Computed values

According to r2SCAN+rVV10, a CaRhBi(201) slab in Pnma has a γ_surf of 1.01 J m⁻².

At the r2SCAN+rVV10 level, a BiTeSe₃(111̄) slab in P2₁/m (remark: perhaps lowered by a distortion) shows a γ_surf of 0.20 J m⁻².

At the r2SCAN+rVV10 level, a MgSn₂Bi₂(010) slab in Cmc2₁ shows a γ_surf of 0.35 J m⁻².

According to r2SCAN, a SrGa₂O₄(010) slab in P2₁/c has a γ_surf of 1.24 J m⁻².